Calculations on a 2D form of Ga1 In2 S4 (P3m1) (layer number N = 1) with r2SCAN+D4 yield an electronic density of states near the Fermi level (within about 0.2 eV) of 0.410 states/eV per atom. With SCAN, we obtain for the (0001) surface of TaMo4 (R-3m) (9.1 Å film) an electronic density of states near the Fermi level (within about 0.2 eV) of 0.730 states/eV per atom. With r²SCAN, we obtain for the (110) surface of K (Im-3m) (7.4 Å film) an electronic density of states near the Fermi level (within about 0.2 eV) of 0.751 states/eV per atom. With GGA-PBEsol, we obtain for the (100) surface of Ni2CuSn (Ama2) (4.2 Å film) (remark: doubtful) an electronic density of states near the Fermi level (within about 0.2 eV) of 0.622 states/eV per atom. With GGA-PBEsol, we obtain for Co1 Ge1 Ni1 Si1 (Pmc2_1) an electronic density of states near the Fermi level (within about 0.2 eV) of 0.333 states/eV per atom. Calculations on Fe2 Mn1 Ni3 (P2/m) with GGA-PBEsol yield an electronic density of states near the Fermi level (within about 0.2 eV) of 1.013 states/eV per atom, a spin polarization near the Fermi level of 20.79 % and a maximum spin magnetic moment on a single atom of 2.451 μB. With WC, we obtain for the (111) facet of awaruite (Ni3Fe) (slab thickness = 6.1 Å) an electronic density of states near the Fermi level (within about 0.2 eV) of 0.954 states/eV per atom, a spin polarization near the Fermi level of -66.28 % and a maximum spin magnetic moment on a single atom of 2.976 μB. Calculations on the (101) facet of titanium diantimonide (TiSb2) (I4/mcm) (slab thickness = 8.7 Å) with r2SCAN+SOC yield an electronic density of states near the Fermi level (within about 0.2 eV) of 0.592 states/eV per atom.